Simulation summary

Q: What does PBE0-D3(BJ)//ωB97X-D3(BJ) give for gas-phase dissociative attachment (e + LaCl3(C2H4) → C2H4 + LaCl3⁻) (remark: not checked against measurements)?
A: The 0 K thermochemical limit for the reaction is -0.79 eV.

Q: What does ωB97M-V/C-PCM//B3LYP-D4 with no outer waters give for the aqueous equilibrium [Pb(H2O)6]²⁺ + C2H4O7P2⁴⁻ ⇌ [Pb(C2H4O7P2)(H2O)]²⁻ + 5 H2O (ligand, in any protonation state: 1-hydroxyethane-1,1-diphosphonate) (remark: the same calculation in ωB97M-V/SMD missed its lab check)?
A: The log₁₀ K_bind (25 °C) is 50.5.

Task: estimate the RPBE//rev-vdW-DF2 result for HCOO(ads) → HCO(ads) + O(ads) on the Rh(211) surface (remark: not checked against measurements).
Answer: reaction energy at infinite separation of the adsorbed species 0.84 eV

Task: estimate the HSE06 on r²SCAN geometries result for an O atom (bonded to 2 In, 1 Ga and 1 Zn; 3.03 Å from the defect) at interstitial H (charge +1; as a hydroxyl; nearest metals Ga at 2.3 Å, Zn at 2.6 Å, Zn at 2.8 Å, Ga at 3.3 Å and In at 3.5 Å) in low-density non-crystalline InGaZnO4 (mass density 5.24 g/cm³) (remark: such values missed their lab check; a learned potential made the glass; the sign means little, as η is near 1).
Answer: oxygen-17 quadrupolar coupling C_Q 1.80 MHz

Task: estimate the HSE06-D3(BJ)//r²SCAN+rVV10 result for the reaction Si2H6 → SiH2(SiH3)* + H* (opening one of the surface's Si-Si bonds) on silicon (100) surface, 2×1 dimer reconstruction, with one chlorine atom on each dimer atom (1.18 nm² periodic slab model) (remark: r2SCAN+rVV10 missed its lab check on barriers; a higher saddle may lie on the way).
Answer: transition-state energy relative to the separated reactants 1.78 eV

Q: What does HSE06 ΔSCF give for an O atom (bonded to 3 Al at 1.77 to 1.94 Å; 4.7 Å from the defect's centre; 3.6 Å into the amorphous Al2O3 from the interface) at an O vacancy with added 2 H (charge +4; 0.1 Å into the amorphous InGaZn4O7 from the interface) in a stack of amorphous InGaZn4O7 with an amorphous Al2O3 overlayer (remark: atoms' shifts narrowly missed their lab check; one small model of the interface; includes a wider rearrangement of the stack; the passivant doesn't stay bonded at the defect)?
A: The defect-induced shift in the O 1s binding energy of the same atom is 1.81 eV.

Task: estimate the r²SCAN+rVV10 result for the reaction O-[C6H11]* + HfCl4 → O-HfCl3* + [C6H11]Cl at a full inhibitor layer of 3-hexyne (bound by hexyne + H* → C6H11*; 2.7 per nm²) on amorphous MoO3 slab with a surface OH density of 4.1 per nm², modeling the native oxide on molybdenum (1.46 nm² periodic slab model) (remark: not checked against measurements; from a constrained structure, not a true saddle; its electronic state is in doubt; one patch of a glass that a learned potential made; other bonds change too).
Answer: transition-state energy relative to the separated reactants -0.49 eV and activation energy E_a referenced to the adsorbed state 0.50 eV

Task: estimate the ωB97M-V//ωB97X-D3(BJ) result for the gas-phase reaction Hf(CH3)2Cp2 + HOSiH2OSiH2OH → Hf(OSiH2OSiH2OH)(CH3)Cp2 + CH4 (path: proton relay through the neighboring OH; second reactant: a molecular model of a pair of neighbouring silanols; surface modeled: silica) (remark: not checked against measurements; the direct proton transfer may be lower).
Answer: Δ‡H at 298 K (singlet PES, referenced to separated reactants) 5.6 kJ mol⁻¹

Q: What does PBE0-D3(BJ)/SMD//B3LYP-D4 with no outer waters and a literature proton hydration energy give for the aqueous half-reaction [VO(OH)(H2O)4]⁺ + e⁻ ⇌ [V(OH)3(H2O)3] (remark: the same calculation in ωB97M-V/SMD missed its lab check; the method's mean absolute error on like measurements is 0.38 V)?
A: The standard electrode potential vs SHE is -0.04 V.

Task: estimate the HISS result for a F dopant on an O site complexed with H at an interstitial site (F_O–H_i) in monoclinic hafnium oxide (O site surrounded by 3 Hf atoms averaging 2.08 Å away, m_tot(q = +1) = 1 μB, m_tot(q = 0) = 0 μB, q = 0 not in its ground-state configuration) (remark: one charge is never the lowest (negative U); a lower electronic state was found; the host also self-traps holes; such values missed their lab check).
Answer: E_em^vert (h⁺ capture, initial q = 0) 5.32 eV

Q: What does scalar-relativistic r²SCAN give for the molybdenum–cesium neutral-atom pair in isolation (lowest electronic state found, relative to the separated-atom limit) (remark: not checked against measurements)?
A: The E_int at R = 0.35 Å is 8729.3 eV, the E_int at R = 0.4 Å is 6013.8 eV, the E_int at R = 0.45 Å is 4335.9 eV, the E_int at R = 0.5 Å is 3224.2 eV, the E_int at R = 0.6 Å is 1848.2 eV and the E_int at R = 0.7 Å is 1073.1 eV.

Q: What does transition-state theory on r²SCAN+rVV10 give for the reaction O-H* + MoOF4 → O-MoOF3* + HF at a full inhibitor layer of bis(dimethylamino)dimethylsilane (bound by SiMe2(NMe2)2 + H* → SiC4H12N* + C2H7N; 1.8 per nm²) on a-Al2O3 slab with 7.2 surface OH per nm² (lateral cell area 1.11 nm², under 10 Pa of gas) (remark: not checked against measurements; a higher saddle may lie on the way; one patch of a glass that a learned potential made; the slab has a lower form; with estimated vibrations)?
A: The Arrhenius activation energy E_a with the adsorbed state as initial state, T = 400 °C is 0.48 eV, the log10 of the prefactor of the reaction from the adsorbed state in s⁻¹ at 400 °C is 13.2, the log10 of the surface reaction rate constant relative to the adsorbed state, k in s⁻¹, T = 400 °C is 9.7, the decadic logarithm of the reverse reaction rate constant, k in s⁻¹, at 400 °C is 10.5 and the log10 of the reactive uptake coefficient at 400 °C is 0.0.

Task: estimate the HSE result for an O vacancy (VO) in α-quartz silica (charge +1, spin 1/2, about C1 symmetry, nucleus: Si with 3 O at 1.62 Å, with the most spin) (remark: this charge is never the stable one; the isotropic part lacks core polarization).
Answer: weakest principal silicon-29 hyperfine coupling -1112 MHz, ²⁹Si A-tensor principal component of second-largest magnitude -1113 MHz and silicon-29 hyperfine interaction along the principal axis of strongest coupling -1286 MHz

Q: What does PBE0-D3(BJ)/SMD//B3LYP-D4 with no outer waters give for the aqueous equilibrium [Ru(H2O)6]²⁺ + C3H4N2 ⇌ [Ru(C3H4N2)(H2O)5]²⁺ + H2O (ligand, in any protonation state: imidazole) (remark: the same calculation in ωB97M-V/SMD missed its lab check; the method's mean absolute error on like measurements is 8.8 log units)?
A: The log₁₀ K_bind (25 °C) is 11.2.

Task: estimate the HSE06 on r²SCAN+rVV10 geometries result for AlN (wurtzite), Mg content 4.17% and V content 2.08% of cation sites (stress-free, single Al45Mg2VN48 special quasirandom structure, lowest-barrier path found without constraints for polarization reversal in 48 formula units) (remark: not checked against measurements).
Answer: barrier height for polarization switching 84.8 meV per formula unit

Q: What does r²SCAN on r²SCAN+rVV10 geometries give for a C atom (bonded to 3 H and C, and to Ti of the surface; one of 2 alike) of intact adsorbed GaEt3 on clean C54-TiSi2(001) (surface concentration Γ = 0.64 nm⁻²) (remark: the thin slab distorts; the surface is metastable, as it has a lower form; at best metastable, as a reacted form is lower)?
A: The Bader charge on C in the ground state is -0.06 e, the q_Bader(C) with the core hole (hole charge included) is -1.12 e, the increase in the adsorbate's Bader electron population with the core hole (an overestimate of the charge transfer) is 0.43 and the initial-state ΔBE(C 1s) range across like atoms (max − min) is 0.06 eV.

Q: What does a mean-field microkinetic model on rev-vdW-DF2 (worse than guessing on published processes) give for thermal ALD of Ru on Ru(0001) from Ru(CH3)Cp(CO)2, then O2, then CH3OH (doses: 10 Pa for 2 s then 100 Pa for 10 s then 100 Pa for 10 s, with 5 s purges) (remark: this model missed its lab check; the model has no sink for the precursor's carbon, so any that stays limits growth; rests on which adsorbates are assumed to crowd each other; the precursor may go on decomposing, so the real window may end far lower; the film may be impure)?
A: The minimum temperature of the ALD window, scanned from 50 to 400 °C is 225 °C.

Q: What does ωB97M-V//ωB97X-D3(BJ) give for gaseous MoF5(SH) (name: pentafluoro(sulfanyl)molybdenum)?
A: The S 3p character of the orbital vacated on vertical ionization is 77 %, the Mo 4d character of the orbital vacated on vertical ionization is 11 %, the F 2p character of the orbital vacated on vertical ionization is 11 % and the rms radius of the orbital vacated by ionization without geometry relaxation is 1.6 angstrom.

Q: What does RPBE on rescaled r²SCAN geometries give for an isolated 0.23 nm thick (111) slab of titanium aluminide (P4/mmm, #123) (hkl in the 4-atom cell basis, number of atomic layers = 1) (remark: this method missed its lab check on elements' work functions)?
A: The work function is 4.28 eV.

Q: What does PBEsol on HSE06 geometries give for Ga on Hf's site in HfZrO4 (Pc) (polar orthorhombic phase, Hf and Zr in alternate (001) planes, charge -2, spin 1/2, about C1 symmetry, nucleus: Zr with 7 O at 2.01 to 2.29 Å, 3.46 Å from the atom with the most spin) (remark: this charge is never the stable one; the isotropic part is numerically unsure by about 3 MHz; the isotropic part lacks core polarization)?
A: The a_iso(⁹¹Zr) is -5.26 MHz.

Task: estimate the HSE06-D3(BJ)//r²SCAN+rVV10 result for the etch step (*N)3Si(NH2) + HF(g) → (*N)2SiF(NH2) + *NH (HF breaking the Si-N back bond) on a-Si3N4 with 4.3 NH2/nm² and 4.3 NH/nm² (Si site, reactant r(Si-N) = 1.73, 1.73, 1.79, 1.79 Å, rupture of the 1.79 Å bond, A_cell = 1.16 nm²) (remark: r2SCAN+rVV10 missed its lab check on barriers; its edge-sharing tetrahedra may be unusually reactive; one patch of a glass that a learned potential made; one site of one small amorphous model; the surface is metastable, as it has a lower form).
Answer: forward barrier from the adsorbed state 0.80 eV, transition-state energy relative to the separated reactants 0.08 eV and E_a,rev 1.72 eV

Q: What does scalar-relativistic CCSD(T) give for the nitrogen–chlorine neutral-atom pair in isolation (classical trajectories on the repulsive branch of the lowest potential curve found, at the stated c.m. energy) (remark: not checked against measurements)?
A: The cross section for momentum transfer at an energy of 100 eV is 2.01 Å², the cross section for momentum transfer at an energy of 300 eV is 1.14 Å², the cross section for momentum transfer at an energy of 1000 eV is 0.465 Å² and the cross section for momentum transfer at an energy of 3000 eV is 0.182 Å².

Task: estimate the HSE06 on r²SCAN geometries result for a Zn atom (bonded to 4 O at 1.94 to 2.02 Å) (the higher in coupling of 2 such) in amorphous oxide with a metal composition of In:Ga:Zn = 1:3:6 (sample 3, generated by quenching, no defect introduced) (remark: such values missed their lab check; a learned potential made the glass).
Answer: ⁶⁷Zn NMR quadrupolar coupling parameter C_Q -16.7 MHz

Q: What does PBEsol on rescaled r²SCAN geometries give for an isolated 2.98 nm thick (100) slab of tantalum (Im-3m, #229) (18-layer slab at 300 K, current in the [001] direction) (remark: not checked against measurements)?
A: The ballistic conductance per unit width at E − E_F = -0.2 eV is 63.8 G₀/nm, the ballistic conductance per unit width at E − E_F = -0.1 eV is 58.8 G₀/nm, the ballistic conductance per unit width at E − E_F = +0.1 eV is 48.7 G₀/nm and the ballistic conductance per unit width at E − E_F = +0.2 eV is 45.5 G₀/nm.

Q: What does PBEsol on HSE06 geometries give for an O vacancy complexed with H at an interstitial site (V_O–H_i) in monoclinic zirconia (P21/c, #14) (charge -2, spin 1/2, on the O site with 4 Zr at a mean 2.21 Å, about C1 symmetry, nucleus: Zr with 6 O at 2.08 to 2.27 Å, 3.44 Å from the atom with the most spin) (remark: hardly checked against measurements for such a metal; the orbital term is left out, and may be large; the isotropic part lacks core polarization)?
A: The anisotropic component (A∥ − A_iso)/2 of the ⁹¹Zr hyperfine tensor is -4.91 MHz.

Q: What does ωB97M-V give for the gas-phase reaction Ir(thd)(cod) + H2 → IrH(cod) + Hthd (cod: 1,5-cyclooctadiene, thd: 2,2,6,6-tetramethyl-3,5-heptanedionato) (remark: not checked against measurements; the saddle lies below the separated products; oxidative addition wasn't searched)?
A: The one-step activation enthalpy at 298 K relative to the separated reactants is 117.3 kJ mol⁻¹, the G_TS − ΣG(separated reactants) at 298 K and 1 bar, one step is 147 kJ mol⁻¹, the G_TS − ΣG(separated reactants) at 500 K and 1 bar, one step is 169 kJ mol⁻¹, the G_TS − ΣG(separated reactants) at 700 K and 1 bar, one step is 193 kJ mol⁻¹ and the Eyring activation entropy of one step at 298 K and 1 bar, with separated reactants as reference is -100 J/(mol K).

Q: What does harmonic transition-state theory on optB88-vdW//rev-vdW-DF2 give for the reaction Ni(tmeda)Cl* → NiCl* + tmeda* on Al/Ni-terminated NiAl(110) (tmeda: tetramethylethylenediamine) (remark: the same calculation in rev-vdW-DF2 missed its lab check on barriers)?
A: The log10 k_f(200 °C) in s⁻¹ is 7.8, the log10 k_f(300 °C) in s⁻¹ is 8.8, the log10 k_f(400 °C) in s⁻¹ is 9.5 and the log10 of the backward rate constant in site⁻¹ s⁻¹ at 300 °C and unit coverages is 10.4.

Q: What does ωB97M-V//ωB97X-D3(BJ) give for the Os + H⁺ dissociation channel of gas-phase OsH⁺ (remark: not checked against measurements)?
A: The dissociation energy D_0 is 7.70 eV.

Q: What does PBEsol on r²SCAN+rVV10 geometries give for the 4-formula-unit SrTiO3 perovskite supercell with 3 Ba substituted for Sr (lowest arrangement found, (001) film at 0% biaxial strain, space group Pm, pseudocubic axes a ≤ b) (remark: not checked against measurements; for one orientation of the dopants)?
A: The average BEC of Ti along a is 6.43 e, the site-averaged b-axis Born effective charge of titanium is 6.43 e, the average c-axis Born charge of titanium is 6.46 e, the average BEC of O along a is -3.06 e, the site-averaged b-axis Born effective charge of oxygen is -3.06 e and the average c-axis Born charge of oxygen is -3.07 e.

Q: What does r²SCAN on r²SCAN+rVV10 geometries give for an O atom (in C5H11O2; bonded to C, and to Si of the surface) of reacted tBuCOOH (turned into C5H11O2 (with H from the slab, on Si)) on Si0.5Ge0.5(100)-(2×1), with one H on each dimer atom (coverage 0.82 per nm²) (remark: one random arrangement of the alloy; other products may be lower)?
A: The Bader charge on O in the ground state is -1.41 e, the q_Bader(O) with the core hole (hole charge included) is -0.83 e and the increase in the adsorbate's Bader electron population with the core hole (an overestimate of the charge transfer) is 0.21.

Q: What does HSE06 on r²SCAN geometries give for a Ga atom (neighbours O at 1.85, 1.85, 1.86 and 1.92 Å; nearest metal Zn at 3.03 Å; 2.94 Å from the defect) at interstitial H (charge 0; as H on metal; nearest metals Zn at 1.7 Å, Zn at 2.8 Å, Ga at 2.9 Å, In at 3.2 Å and In at 3.3 Å) in amorphous In-Ga-Zn oxide (In:Ga:Zn = 2:1:2) (remark: a learned potential made the glass; the structure isn't a minimum in HSE06; this method's Ga and In couplings were 30 to 70% too small in two measured radicals; the isotropic part lacks core polarization; this form is never the stable one in HSE06)?
A: The isotropic ⁶⁹Ga hyperfine interaction A_iso is -17.0 MHz, the smallest-magnitude principal component of the ⁶⁹Ga HFC tensor is -16.3 MHz, the principal ⁶⁹Ga HFCC (middle in magnitude) is -17.1 MHz and the largest-magnitude ⁶⁹Ga A-tensor principal component is -17.5 MHz.

Q: What does HSE06 on r²SCAN+rVV10 geometries give for wurtzite AlN with Sc on 8.33% of the cation sites ((0001) film at +1% biaxial strain, one quasi-random Al44Sc4N48 cell, lowest unconstrained path found for polarization reversal in 48 formula units)?
A: The calculated energy gap (at the transition state) is 4.8 eV.